Crystal; Space group; Case; Functional; Remark; Result
Pd2Si; P4/nmm; (100) surface, 9.3 Å film; HSE06; -; density of states within about 0.2 eV of the Fermi level 0.145 states/eV per atom
Sc2ZrN2 (11-20); R-3m; 9.6 Å thick layer; HSE06; -; density of states within about 0.2 eV of the Fermi level 0.403 states/eV per atom
La6NSe3S2 (010); C2/m; 18.4 Å thick layer; HSE06; -; density of states within about 0.2 eV of the Fermi level 0.376 states/eV per atom
VGe2 (vanadium digermanide); P6_222; (11-20) facet, 4.0 Å thick layer; LDA; -; density of states within about 0.2 eV of the Fermi level 0.736 states/eV per atom
CaPtAl (100); P4/nmm; 8.4 Å thick layer; r2SCAN; -; density of states within about 0.2 eV of the Fermi level 0.456 states/eV per atom
BaCd (110); Pm-3m; 8.8 Å thick layer; HSE06; -; density of states within about 0.2 eV of the Fermi level 0.709 states/eV per atom
Cu2STe; P4mm; two-dimensional (2D) nanosheet, 1-layer slab; LDA; doubtful; density of states within about 0.2 eV of the Fermi level 0.520 states/eV per atom
VMoSi; P-62m; -; LDA; -; density of states within about 0.2 eV of the Fermi level 0.517 states/eV per atom
Pt5Sn; C2/m; -; PBEsol; -; "density of states within about 0.2 eV of the Fermi level 0.816 states/eV per atom; shear modulus (Hill average) 53.71 GPa; Young's modulus (Hill average) 150.2 GPa; Poisson's ratio (Hill average) 0.398; longitudinal speed of sound in a polycrystal 4.065 km/s; transverse speed of sound in a polycrystal 1.670 km/s"
Cu6InSn (11-20); P-6m2; 13.6 Å thick layer; r2SCAN; -; density of states within about 0.2 eV of the Fermi level 0.334 states/eV per atom
CoTeS; P3m1; two-dimensional (2D) nanosheet, 4-layer-thick film; rVV10; -; density of states within about 0.2 eV of the Fermi level 0.604 states/eV per atom
Mg2YPd; Cmcm; -; mBEEF; -; density of states within about 0.2 eV of the Fermi level 0.552 states/eV per atom